Simulation summary

When gaseous TiCpH(NMe2)2 is calculated with PBE0-D3(BJ), the Bader partial charge on the Ti centre is 1.94 e.